First-principles data

Within r²SCAN+U, CuNiF₄ (P2₁/c, monoclinic) is found to have a vibrational free energy (50 K) of 52 meV/atom, a vibrational free energy (100 K) of 50 meV/atom, a vibrational free energy (200 K) of 39 meV/atom, a vibrational free energy (298 K) of 19 meV/atom, a vibrational free energy (600 K) of -80 meV/atom and a vibrational free energy (1000 K) of -270 meV/atom. Within r²SCAN + spin-orbit coupling, conduction electrons in Ca₃Ge₂P₄ (P2₁/c, monoclinic) (remark: The undoped crystal's own electrons and holes change the coefficient by 10 μV/K or more up to 10¹⁸ per cm³ at 900 K, and the second set's often at heavier doping and lower temperature too. Those values hang on the gap, and on giving electrons and holes the same relaxation time. r2SCAN usually makes a gap too narrow. HSE06 gives these bands a gap of 1.37 eV) is found to have a Seebeck coefficient at 300 K (doping 1e+18 per cm³) of -521 μV/K, a Seebeck coefficient at 300 K (doping 1e+19 per cm³) of -324 μV/K, a Seebeck coefficient at 300 K (doping 1e+20 per cm³) of -148 μV/K and a Seebeck coefficient at 300 K (doping 1e+21 per cm³) of -39 μV/K.